Task: estimate the r2SCAN+rVV10 result for rhombohedral ordered Mg0.8Zn0.2S (space group #160).
Answer: largest principal value of the r2SCAN BTE lattice thermal conductivity tensor at 300 K 20.36 W/m·K

Q: What does DFT-r2SCAN give for triclinic FeSi4P4 (space group #1)?
A: The largest principal value of the r2SCAN BTE lattice thermal conductivity tensor at 300 K is 48.70 W/m·K.

Q: What does DFT-r2SCAN give for tetragonal ordered BeTe0.6Se0.4 (space group #119)?
A: The largest principal value of the r2SCAN BTE lattice thermal conductivity tensor at 300 K is 41.85 W/m·K.

Task: estimate the DFT-r2SCAN result for orthorhombic RbGe3As3 (space group #62).
Answer: largest principal value of the r2SCAN BTE lattice thermal conductivity tensor at 300 K 4.54 W/m·K

Task: estimate the DFT-r2SCAN result for tetragonal silver copper aluminum sulfide (AgCuAl2S4) (space group #82) (temperature: 300).
Answer: largest principal value of the r2SCAN BTE lattice thermal conductivity tensor at 300 K 2.15 W/m·K, isotopically pure average lattice thermal conductivity at 300 K (r2SCAN, BTE) 2.04 W/m·K, 4-phonon to total scattering rate ratio for heat-carrying modes (phonon BTE, r2SCAN, 300 K) 21.6 %, phonon MFP at 50% of cumulative κL at 300 K from the Boltzmann transport equation with r2SCAN 61.8 nm, BTE-calculated LTC along the a axis at 300 K using r2SCAN 2.15 W/m·K and BTE-calculated b-direction phonon thermal conductivity κph at 300 K in r2SCAN 2.15 W/m·K

Q: What does DFT-r2SCAN give for monoclinic lanthanum vanadium oxide (LaV3O9) (space group #11)?
A: The largest principal value of the r2SCAN BTE lattice thermal conductivity tensor at 300 K is 2.81 W/m·K.

Q: What does DFT-r2SCAN give for HgBeTe2 (space group I-42d)?
A: The largest principal value of the r2SCAN BTE lattice thermal conductivity tensor at 300 K is 1.73 W/m·K.

Q: What does DFT-r2SCAN give for Zn2GeTe4 (space group I-4) (temperature: 300)?
A: The largest principal value of the r2SCAN BTE lattice thermal conductivity tensor at 300 K is 5.30 W/m·K, the isotopically pure average lattice thermal conductivity at 300 K (r2SCAN, BTE) is 4.92 W/m·K, the 4-phonon to total scattering rate ratio for heat-carrying modes (phonon BTE, r2SCAN, 300 K) is 8.2 %, the phonon MFP at 50% of cumulative κL at 300 K from the Boltzmann transport equation with r2SCAN is 70.9 nm, the BTE-calculated LTC along the a axis at 300 K using r2SCAN is 5.30 W/m·K and the BTE-calculated b-direction phonon thermal conductivity κph at 300 K in r2SCAN is 5.30 W/m·K.

Q: What does DFT-r2SCAN give for triclinic bismuth tantalum oxide (Bi4Ta2O11) (space group #2)?
A: The largest principal value of the r2SCAN BTE lattice thermal conductivity tensor at 300 K is 1.93 W/m·K.

Q: What does DFT-r2SCAN give for SrCd2O3 (space group Cmcm)?
A: The largest principal value of the r2SCAN BTE lattice thermal conductivity tensor at 300 K is 8.36 W/m·K.

Task: estimate the DFT-r2SCAN result for rhombohedral ThNF (space group #166).
Answer: largest principal value of the r2SCAN BTE lattice thermal conductivity tensor at 300 K 10.35 W/m·K

Task: estimate the DFT-r2SCAN result for BaSe3 (space group P-421m).
Answer: largest principal value of the r2SCAN BTE lattice thermal conductivity tensor at 300 K 1.06 W/m·K

Q: What does DFT-r2SCAN give for trigonal BiGeSbO6 (space group #149)?
A: The largest principal value of the r2SCAN BTE lattice thermal conductivity tensor at 300 K is 6.99 W/m·K.

Q: What does r2SCAN+rVV10 give for orthorhombic BaTeS3 (space group #62)?
A: The largest principal value of the r2SCAN BTE lattice thermal conductivity tensor at 300 K is 0.81 W/m·K.

Q: What does DFT-r2SCAN give for tetragonal Ag2MgSiTe4 (space group #121)?
A: The largest principal value of the r2SCAN BTE lattice thermal conductivity tensor at 300 K is 1.32 W/m·K.

Task: estimate the DFT-r2SCAN result for corundum-type Ga2O3.
Answer: largest principal value of the r2SCAN BTE lattice thermal conductivity tensor at 300 K 16.97 W/m·K

Task: estimate the r2SCAN+rVV10 result for stannite Cu2ZnSiTe4 (space group I-42m).
Answer: largest principal value of the r2SCAN BTE lattice thermal conductivity tensor at 300 K 10.02 W/m·K

Q: What does DFT-r2SCAN give for α-Zn3(PO4)2?
A: The largest principal value of the r2SCAN BTE lattice thermal conductivity tensor at 300 K is 2.56 W/m·K.

Task: estimate the DFT-r2SCAN result for tetragonal mercury beryllium sulfide (HgBeS2) (space group #122).
Answer: largest principal value of the r2SCAN BTE lattice thermal conductivity tensor at 300 K 2.15 W/m·K

Q: What does DFT-r2SCAN give for monoclinic barium indium arsenide (BaIn2As2) (space group #10)?
A: The largest principal value of the r2SCAN BTE lattice thermal conductivity tensor at 300 K is 3.29 W/m·K.

Task: estimate the r2SCAN+rVV10 result for MgHgSe2 (space group I-42d) (temperature: 300).
Answer: largest principal value of the r2SCAN BTE lattice thermal conductivity tensor at 300 K 0.68 W/m·K, isotopically pure average lattice thermal conductivity at 300 K (r2SCAN, BTE) 0.64 W/m·K, 4-phonon to total scattering rate ratio for heat-carrying modes (phonon BTE, r2SCAN, 300 K) 40.0 %, phonon MFP at 50% of cumulative κL at 300 K from the Boltzmann transport equation with r2SCAN 7.3 nm, BTE-calculated LTC along the a axis at 300 K using r2SCAN 0.60 W/m·K and BTE-calculated b-direction phonon thermal conductivity κph at 300 K in r2SCAN 0.60 W/m·K

Q: What does DFT-r2SCAN give for monoclinic CuSi2P3 (space group #9)?
A: The largest principal value of the r2SCAN BTE lattice thermal conductivity tensor at 300 K is 26.50 W/m·K.

Q: What does DFT-r2SCAN give for tetragonal Y2Ti2O5S2 (space group #139)?
A: The largest principal value of the r2SCAN BTE lattice thermal conductivity tensor at 300 K is 9.01 W/m·K.

Q: What does r2SCAN+rVV10 give for tetragonal strontium cadmium zinc selenide (SrCd2ZnSe4) (space group #82)?
A: The largest principal value of the r2SCAN BTE lattice thermal conductivity tensor at 300 K is 0.93 W/m·K.